Computed values

Compound; Symmetry; Case; Theory; Remark; Result
non-crystalline Al2O3 carrying 7.2 fluorine atoms per nm² of surface; -; C atom (bonded to 3 H, and to Al of the surface) of intact adsorbed AlMe3, surface coverage 0.90 nm⁻²; HSE06 ΔSCF on r2SCAN+rVV10 geometries; "its lab check passed, but had no case like this; one small patch, and a learned potential made the glass; the surface is metastable, as it has a lower form; partly dissociated, with a bond stretched by over 18%; at best metastable, as a reacted form is lower; a bond of the surface opens"; C 1s core-level binding energy (CLBE, from the surface's pre-adsorption vacuum level, aligned to one measured peak) 290.61 eV
isolated slab with 6 metal-atom layers built from bulk ferroelectric Pca21 HfO2 in the (100) orientation; -; P ∥ c, 1 H2O(ads) per face, 25 Å² cell; one-shot HSE06 on r2SCAN+rVV10 orbitals and geometries; not checked against measurements; "excess energy over the bulk monoclinic (P21/c) polymorph and free H2O molecules at 0 K 183.0 meV per cation; energy of the parent bulk crystal relative to the bulk monoclinic (P21/c) phase 71.9 meV per cation"
gas-phase dissociation Mg(NMe2)2⁺ → Mg(NMe2) + NMe2⁺; -; -; ωB97M-V//ωB97X-D3(BJ); "not checked against measurements; a ground state's spin is unsure; the ion is taken intact, though it has a lower isomer"; dissociation energy (T = 0 K) 4.51 eV
quartz (SiO2); P3221; Al(Si)–F(i), charge state +1, total spin 1/2, approximate point group C1; hybrid DFT (HSE06); "a lower, rearranged state exists; HSE06, which gave the structure, may spread the hole too far"; "spin population summed over all Al atoms -0.01 electrons; spin population summed over all F atoms 0.00 electrons; spin population summed over all O atoms 1.03 electrons; spin population summed over all Si atoms -0.02 electrons"